Calculated properties

When the reaction Mo(PhEt)2 → C16H19Mo* + H* (by C-H scission; Mo(PhEt)2 = bis(ethylbenzene)molybdenum) at a full inhibitor layer of (dimethylamino)trimethylsilane (bound by SiMe3(NMe2) → SiC5H14N* + ½ H2; 2.0 per nm²), less one molecule per cell, on bare Mo(110) (1.54 nm² cell, gas at 10 Pa) is calculated with transition-state theory on optB88-vdW//r2SCAN+rVV10 (remark: not checked against measurements; a structure isn't fully relaxed; assumes that the H is carried off; with estimated vibrations), the log10 of the net turnover frequency in s⁻¹ at 150 °C, neglecting competing reactions is 4.2, the log10 of the net turnover frequency in s⁻¹ at 250 °C, neglecting competing reactions is 4.1 and the log10 of the net turnover frequency in s⁻¹ at 350 °C, neglecting competing reactions is 4.1. We ran HSE06 on r2SCAN+rVV10 geometries on polar orthorhombic (Pca21) Hf0.5Zr0.5O2 with Ge on 6.25% of the cation sites ((001) film at +2% biaxial strain, one quasi-random Hf15Zr15Ge2O64 cell, uniform polarization reversal with the polar and spacer layers swapping roles) and found that its theoretical bandgap (at the transition state) is 5.63 eV. We ran HSE06 (relaxed in HSE06) on an O vacancy holding one H in amorphous In-Ga-Zn oxide (In:Ga:Zn = 10:1:1) (mean over sites) (remark: a learned potential made the glass; not checked against measurements; in r2SCAN it would probably ionise first at some sites) and found that its lowest single-hop barrier from metal-bound H to hydroxyl, charge state +1 is 1.11 eV. We ran LDA on r2SCAN geometries on the IDB*-type inversion domain boundary on the (112̄0) plane of gallium monoarsenide (GaAs) (space group P6₃mc, hexagonal) (remark: not checked against measurements) and found that its fault energy per unit area is 255 mJ/m². We ran transition-state theory on ωB97M-V//r2SCAN+rVV10 on hexanethiol adsorbed on amorphous HfO₂ with 6.7 OH/nm² (cell footprint 1.19 nm², gas pressure set to 10 Pa) (remark: not checked against measurements; one patch of a glass that a learned potential made) and found that its base-10 logarithm of the equilibrium fractional coverage of the intact adsorbate at 250 °C, without reactions is -2.0. When the gas-phase protolysis Rh(Me-amd)(CO)2 + HCl → RhCl(CO)2 + HMe-amd (HMe-amd: N,N'-dimethylacetamidine, Me-amd: N,N'-dimethylacetamidinate) is calculated with ωB97M-V//ωB97X-D3(BJ) (remark: this method missed its lab check on transition metals' reaction enthalpies), the ΔH of reaction at 298 K is 43.8 kJ/mol, the molar Gibbs energy change on reaction at 100 °C and a pressure of 1 bar is 26.4 kJ/mol, the molar Gibbs energy change on reaction at 200 °C and a pressure of 1 bar is 20.9 kJ/mol, the molar Gibbs energy change on reaction at 300 °C and a pressure of 1 bar is 15.4 kJ/mol and the molar Gibbs energy change on reaction at 400 °C and a pressure of 1 bar is 9.9 kJ/mol. We ran r2SCAN+rVV10 on CpH adsorbed on bare Ru(0001) (coverage 0.99 per nm², intact) (remark: this method missed its lab check) and found that its Ead (negative values indicate attraction to the surface) is -2.69 eV. We ran LAK on r2SCAN geometries on an O atom (bonded to 3 In and 1 Ga; 2.59 Å from the defect) at interstitial H (charge -1; as a hydroxyl; nearest metals Ga at 2.4 Å, In at 2.4 Å, Ga at 2.4 Å, In at 2.7 Å and Ga at 2.7 Å) in a-InGaO (In:Ga = 2:1) (remark: such values missed their lab check; a learned potential made the glass; the structure isn't a minimum in HSE06; metals trap two of the electrons, and in HSE06 such forms are almost never as stable as charge +1; the sign means little, as η is near 1) and found that its NQCC C_Q for ¹⁷O is -3.11 MHz. When gaseous SiMe(OEt) (name: ethoxo(methyl)silicon) is calculated with ωB97M-V//ωB97X-D3(BJ), the energy of the relaxed cation relative to the cation at the neutral geometry is -0.48 eV. We ran B2GP-PLYP-D3(BJ)//ωB97X-D3(BJ) on the gas-phase dissociative ionization e⁻ + ZnMe(NiPr2) → ZnMe⁺ + NiPr2 + 2 e⁻ (remark: not checked against measurements) and found that its thermochemical threshold at 0 K is 10.38 eV. When the ligand transfer F* + TiCl4 → Cl* + TiFCl3, which hands Cl to a top Al atom (originally bonded to 6 F) on 6-coordinate surface site on α-AlF₃(011̄2) (simulation cell with a 1.92 nm² cross-section parallel to the surface) is calculated with RPBE//r2SCAN+rVV10 (remark: not checked against measurements), the adsorption energy before reaction (negative if bound) is 0.08 eV, the ΔEr from isolated reactants to desorbed products is 0.17 eV, the final-state energy before desorption, relative to the separated reactants is 0.24 eV and the desorption energy of the product molecule is -0.07 eV. We ran HSE06 on the vacancy-As pair (v_O–As_Si) in low quartz (silicon(IV) oxide) (charge 0, spin 1/2, about C1 symmetry, nucleus: O with 1 Si at 1.62 Å and 1 As at 1.78 Å, 3.91 Å from the atom with the most spin) and found that its ¹⁷O hyperfine coupling (Axx + Ayy + Azz)/3 is -15.1 MHz, its oxygen-17 anisotropic hyperfine constant b, defined by A∥ = a + 2b is -3.20 MHz, its ¹⁷O quadrupole coupling constant is -6.93 MHz, its quadrupolar asymmetry parameter ηQ is 0.32, its site spin magnetisation (Voronoi-cell integration) is 0.013 electrons and its s-projected spin magnetization within the atom's PAW sphere is 0.002 electrons. When 1/6[112̄](111) slip in cadmium(II) telluride (CdTe) (space group F4̄3m, cubic) (slip between the narrowly spaced planes (glide set), 2×10²⁰ valence-band holes per cubic centimetre) is calculated with r²SCAN, the slip vector magnitude is 2.677 Å. When an Al(CH₃)I adsorbate on γ-phase TiAl(110) with Al termination is calculated with r2SCAN+rVV10//rev-vdW-DF2 (remark: the same calculation in rev-vdW-DF2 missed its lab check; the slab's lower magnetic state isn't used), the formation energy (reference phases: Al(s), CH₄(g), HI(g), H₂(g)) is -1.83 eV. When the gas-phase dissociative ionization e⁻ + AlMe(nBu) → AlMe⁺ + nBu + 2 e⁻ is calculated with B2GP-PLYP-D3(BJ)//ωB97X-D3(BJ) (remark: not checked against measurements), the thermochemical threshold at 0 K is 9.34 eV. We ran LDA on t-HfO₂:Ca (P42/nmc) with 6.25% Ca on the cation sublattice and 3.12% charge-compensating V_O on the O sublattice (film constrained in plane to the (001) net of the polar phase, biaxially strained by +2%, own lowest-energy orientation, alloy modeled by one Hf₃₀Ca₂O₆₂ SQS) (remark: the same calculation in r2SCAN+rVV10 missed its lab check; the tetragonal cell is distorted, and is tetragonal only on average) and found that its average clamped static dielectric constant is 30.1, its clamped static out-of-plane κ for a fourfold axis lying in the film plane is 36.3, its minimum principal value of the static relative permittivity tensor at fixed strain is 23.1, its median principal value of the static relative permittivity tensor, constant strain is 29.1 and its largest principal static dielectric constant at fixed strain is 38.1. We ran optB88-vdW//rev-vdW-DF2 on NH₂NH on Mo/N-terminated β-Mo₂N(001) (remark: the same calculation in rev-vdW-DF2 missed its lab check) and found that its E_form using NH₃ gas and H₂ gas as references is -0.13 eV. When a surface Al atom (bonded to 3 N, and to O of the adsorbate; 0.1 Å below the adsorbate-free surface's top heavy atom) beside intact adsorbed EtOH on bare AlN(10-10) (coverage 1.08 per nm²) is calculated with r2SCAN ΔSCF on r2SCAN+rVV10 geometries (remark: its lab check passed, but had no case like this; at best metastable, as a reacted form is lower), the Al 2p3/2 CLS relative to the substrate component is 0.62 eV, the Al 2p3/2 BE shift from the substrate line (initial-state part only) is 0.37 eV and the final-state contribution to the Al 2p3/2 core-level shift relative to the substrate peak is 0.25 eV. We ran rev-vdW-DF2 on Cu in place of one Rh atom 5.2 Å below the Rh(110) surface (remark: this method missed its lab check on pure metals) and found that its substitutional energy of Cu at the Rh site (μ_Cu and μ_Rh from the pure solids) is 0.30 eV. When Mn on Ga's site in InGaZnO4 (space group P2/m) (with its cations ordered, net spin 2 μB at charge +2 and 3 μB at charge +1) is calculated with HSE06, the (2+/1+) CTL above the VBM is 0.25 eV and the (2+/1+) CTL below the CBM is 2.77 eV. We ran HSE06 on r2SCAN geometries on a Zn atom (neighbours O at 1.88, 1.94 and 2.21 Å; nearest metal Zn at 2.80 Å; 1.83 Å from the defect) at an O vacancy (charge +1; the missing O was bonded to 1 Ga and 2 Zn; nearest metals Ga at 1.8 Å, Zn at 1.8 Å, Zn at 1.8 Å, Zn at 3.1 Å and Zn at 3.4 Å) in a-GaZnO (Ga:Zn = 1:5) (remark: a learned potential made the glass; this form is never the stable one in HSE06) and found that its s-projected atomic spin population (PAW sphere) is 0.023 electrons, its np↑ − np↓ within the atomic PAW sphere is 0.029 electrons and its l = 2 spin population in the atom's PAW augmentation sphere is 0.016 electrons. When BaAl₂ (space group Fd3̄m, cubic) (cell and coordinates from the r²SCAN meta-GGA) is calculated with PBEsol, the G/A (ballistic) across (001) is 0.506 ×10¹⁵ S/m², the G/A (ballistic) across (110) is 0.518 ×10¹⁵ S/m² and the G/A (ballistic) across (111) is 0.522 ×10¹⁵ S/m². We ran r2SCAN with semicore states on an In atom (bonded to 6 O at 2.03 to 2.40 Å) in a-In–Ga–Zn–O with cation ratio In:Ga:Zn = 2:1:1 (undefected host, quenched structure no. 4) (remark: such values missed their lab check, which had only other elements; a learned potential made the glass) and found that its ¹¹⁵In quadrupolar coupling constant C_Q is 325 MHz. We ran LAK ΔSCF on r2SCAN geometries on a random atom in a-In–Ga–Zn–O with cation ratio In:Ga:Zn = 3:1:1 (undefected) (remark: not checked against measurements; a learned potential made the glass) and found that its Zn 2p binding energy shift scatter (1σ, 8 sites) is 0.13 eV. We ran LDA on perovskite SrTiO3 with 5 Ca for Sr in 8 formula units (one quasi-random cell, stress-free, space group Pm, pseudocubic axes a ≤ b ≤ c) (remark: the same calculation in r2SCAN+rVV10 missed its lab check; the perovskite cell's tilts and polarity may come from its cation order; the cell is polar, so this may be a frozen ferroelectric's response; omits the quantum motion that keeps real SrTiO3 non-polar) and found that its soft-mode frequency along the a axis is 101 cm-1, its soft phonon frequency for polarization along b is 87 cm-1, its c-axis soft-mode frequency is 117 cm-1, its fractional soft-mode contribution to ε_ion along a is 0.56, its soft-mode fraction of the ionic dielectric constant along b is 0.14 and its fractional soft-mode contribution to ε_ion along c is 0.15. When octafluorocyclobutane adsorbed on bare CoSi2(111), ending in a Si-Co-Si trilayer (associative (non-dissociative) adsorption at 0.91 nm⁻²) is calculated with rev-vdW-DF2 (remark: not checked against measurements), the Ead (negative values indicate attraction to the surface) is -0.27 eV. We ran r²SCAN on one H atom captured by the Si monovacancy in trimolybdenum silicide (Mo₃Si) (space group Pm3̄n, cubic) (H coordinated by 3 Mo, vacancy formation energy included, H referenced to H₂ gas and removed Si to elemental Si) (remark: not checked against measurements) and found that its solution energy E_sol excluding zero-point energy is 3.40 eV and its E_sol (with ZPE) is 3.42 eV. When an M-phase (P21/c) Hf₀.₅Zr₀.₅O₂ (001) film with 6 layers of metal ions and vacuum on both sides (alternating Hf/Zr planes, optimized in-plane lattice constants, areas from the as-cut cell, no adsorbates) is calculated with one-shot HSE06 on r2SCAN+rVV10 orbitals and geometries (remark: not checked against measurements; the film left that phase as it relaxed, and what it became depends on the search), the surface excess energy per unit area relative to the parent crystal, averaged over both sides is 1.051 J m⁻² and the E − E(bulk monoclinic P21/c) is 291.0 meV per cation. When gaseous Rh(EtCp)(C2H4) (name: (ethylcyclopentadienyl)(ethylene)rhodium) is calculated with binary-encounter-Bethe (BEB) theory on Hartree-Fock orbitals with an ωB97M-V threshold (remark: not checked against measurements; Hartree-Fock's electronic state may differ from DFT's), the σ_max (total electron-impact ionization) is 27.1 Å² and the electron energy at which the ionization cross section peaks is 75 eV. When AlHCp adsorbed on Al-terminated Al3Ta(110) is calculated with rev-vdW-DF2, the shortest aluminum-aluminum bond from adsorbate to surface is 2.59 Å, the closest Al(ads)–Ta(surf) contact is 2.61 Å, the closest H(ads)–Al(surf) contact is 1.80 Å, the maximum Al–C bond distance in the adsorbate is 2.48 Å, the r_max(C–C), adsorbate-internal bonds is 1.45 Å and the internal Al-H bond length of the adsorbate is 1.77 Å. We ran transition-state theory on optB88-vdW//r2SCAN+rVV10 on the reaction Hf(NMe2)4 → Hf(NMe2)3* + NMe2* (Hf(NMe2)4 = tetrakis(dimethylamido)hafnium) at a full inhibitor layer of 3-hexyne (bound by hexyne → C6H9* + H*; 2.6 per nm²) on clean C54-TiSi₂(001) (cell footprint 1.57 nm², gas pressure set to 10 Pa) (remark: not checked against measurements; the slab has a lower form; with estimated vibrations) and found that its log k (base 10, k in s⁻¹) for the surface reaction from the adsorbed state at 250 °C is -16.6. When YRhGe (space group Pnma) (r2SCAN structure, axes b < a < c) is calculated with HSE06 + Boltzmann transport with a constant mean free path (remark: not checked against measurements), the transverse orbital magnetoresistance Δρ/ρ at Bλ = 100 T nm (averaged over three axes) is 0.60 %, the transverse orbital magnetoresistance Δρ/ρ at Bλ = 1000 T nm (averaged over three axes) is 24 %, the orbital magnetoresistance with field parallel to current (average of three axes, B times mean free path = 100 T nm) is 0.30 % and the orbital magnetoresistance with field parallel to current (average of three axes, B times mean free path = 1000 T nm) is 11 %.